Computed values

formula  space group  system  method  remark  result
Ge2 Sb1 Se3  No. 2  Al_Ge (3-fold site), substitution level 1/12  HSEsol  -  D(E) averaged from about 0.4 eV below to about 0.4 eV above E_F 0.174 states/eV per atom
molybdenum monoboride  -  (100)-oriented slab, about 8 Å thick, with iron in place of the outermost molybdenum  GGA-PBEsol  -  D(E) averaged from about 0.2 eV below to about 0.2 eV above E_F 0.496 states/eV per atom; spin polarisation near the Fermi level -31.30 %; highest spin moment of any atom 1.841 μ_B
Au5 Sb1 Si1  No. 123  Ga_Au (12-fold site), substitution level 1/20  N12  -  D(E) averaged from about 0.4 eV below to about 0.4 eV above E_F 0.305 states/eV per atom
Y2CoMnO6  P21/c  (010) surface, 11.1 Å film  HSE12s  -  theoretical band gap E_g 1.9 eV
CaNi2O5  Cmcm  Cu substituting for Ni, 25% Cu  LDA  not the ground state  D(E) averaged from about 0.4 eV below to about 0.4 eV above E_F 0.590 states/eV per atom; spin polarisation near the Fermi level -23.40 %; highest spin moment of any atom 0.745 μ_B
InAl3As4  P3m1  (11-20) surface, 8.2 Å film  N12-SX  -  theoretical band gap E_g 2.3 eV
Nb1 V6  No. 148  -  r²SCAN  -  cell volume per atom 14 Å^3/atom
Cu1 Sr2  No. 139  -  GGA-PBEsol  without LO-TO splitting  maximum zone-center phonon frequency (no LO-TO splitting) 123 cm⁻¹
La4InGa2  R-3m  -  PET-OMat-S (machine-learned potential)  -  formation energy from the elements -0.4 eV per atom
In2 S4 Se1  No. 12  -  r2SCAN+D3(BJ)  -  CBM effective mass 0.33 m_e
Al1 Ga1 In1 P3  No. 6  Pb_Ga (site 1 of 2), substitution level 1/4  r²SCAN  -  theoretical energy separation between the highest filled and lowest empty states 0.000 eV
Al1 Cu4  No. 164  -  vdW-DF3-opt1  doubtful: it includes the strain energy of another functional's geometry  formation energy from the elements 0.0 eV per atom
tiemannite (mercuric selenide)  -  Be_Hg, substitution level 1/16  AM05  doubtful: it includes the strain energy of another functional's geometry  substitution energy E_sub -0.6 eV
Au1 Ca4 N2 Sn1(010) surface  No. 38  5.2 Å thick film  HSE06  -  workfunction 3.0 eV
La4GeAsS2  P2/m  neutral La vacancy (next to 1 As, 2 Ge and 3 S), 32-atom cell, from the pure elements  GGA-PBEsol  -  formation energy 4.7 eV
β-zirconium monosilicide  -  Cd_Zr, dopant: Cd, 25%  PBEsol+SOC  -  D(E) averaged from about 0.4 eV below to about 0.4 eV above E_F 0.466 states/eV per atom